PET-MAD-S 1.6 (machine-learned potential) run on BaCdF4 [Cmcm] (remark: without LO-TO splitting) finished: highest zone-center phonon frequency = 551 cm-1
r²SCAN run on Ag2AuIn [P4/mmm] (remark: without LO-TO splitting) finished: highest zone-center phonon frequency = 145 cm-1